DFT results

Within HSE06, a substitutional titanium impurity at the scandium site in Sc2C (space group P-3m1, #164) (site fraction 1/18) is found to have a substitutional energy of 0.1 eV.
A substitutional silicon impurity at the tin site (site 1 of 2) in Sn6Ru4Y (space group I-42m, #121) (site fraction 1/18) was studied in PBEsol, where its substitutional energy equals -0.3 eV.
A substitutional tellurium impurity at the selenium site (next to 2 Cd and 2 Zn) in Zn3CdSe4 (space group Amm2, #38) (site fraction 1/16) was studied in MS1 (remark: doubtful: it includes the strain energy of another functional's geometry), where its substitutional energy equals 0.7 eV.
Within HSE06, a substitutional tin impurity at the magnesium site in Co4ZrMg (space group F-43m, #216) (site fraction 1/4) (remark: doubtful: it includes the strain energy of another functional's geometry) is found to have a substitutional energy of -0.7 eV.
Within r2SCAN+SOC, a substitutional magnesium impurity at the zirconium site (site 1 of 4) in Zr5Te6 (space group P-3m1, #164) (site fraction 1/15) (remark: doubtful: it includes the strain energy of another functional's geometry) is found to have a substitutional energy of 1.7 eV.
Within r2SCAN, a substitutional gallium impurity at the indium site (site 8 of 8) in In8As5Sb3 (space group Pm, #6) (site fraction 1/16) is found to have a substitutional energy of 0.1 eV.
Within r2SCAN+D3(BJ), a substitutional antimony impurity at the tin site (site 4 of 4) in Sn4S6SeTe (space group P3m1, #156) (site fraction 1/16) is found to have a substitutional energy of 1.1 eV.
Within PBEsol, a substitutional gold impurity at the rhodium site in Ga5RhSc (space group P4/mmm, #123) (site fraction 1/4) is found to have a substitutional energy of 1.6 eV.
Within PET-MAD-S 1.6 (machine-learned potential), Nb substituting for Hf in HfRhCuZn (space group F-43m) (1 in 8) is found to have a substitutional energy of 0.8 eV.
Within r2SCAN+SOC, Pb substituting for Sn in Si4Ge3Sn (space group C2) (1 in 6) is found to have a substitutional energy of 0.7 eV.
A substitutional arsenic impurity at the selenium site (site 3 of 7) in W2Nb2Se7Te (space group P1, #1) (site fraction 1/14) was studied in rVV10, where its substitutional energy equals 1.4 eV.
Within r2SCAN, a substitutional lutetium impurity at the indium site (10-fold site) in InTe-I (site fraction 1/16) (remark: doubtful: the cell's symmetry or starting geometry may have kept it from a lower structure) is found to have a substitutional energy of -0.9 eV.
Within r2SCAN, Cu substituting for Ni (site 1 of 2) in CaNi4O8 (space group R-3m) (1 in 8) (remark: doubtful: it includes the strain energy of another functional's geometry) is found to have a substitutional energy of 1.4 eV.
A substitutional indium impurity at the aluminum site in Al2Pt2MgCa (space group P-3m1, #164) (site fraction 1/12) was studied in WC (remark: doubtful: it includes the strain energy of another functional's geometry), where its substitutional energy equals 0.4 eV.
A substitutional silicon impurity at the aluminum site (next to 6 Al and 4 Ni) in Al7Ni5Ca (space group C2, #5) (site fraction 1/14) was studied in LDA (remark: doubtful: it includes the strain energy of another functional's geometry), where its substitutional energy equals -0.3 eV.
A substitutional arsenic impurity at the germanium site (site 2 of 3) in Sn3Si4Ge7 (space group R3, #146) (site fraction 1/14) was studied in PET-OMat-S (machine-learned potential), where its substitutional energy equals 0.3 eV.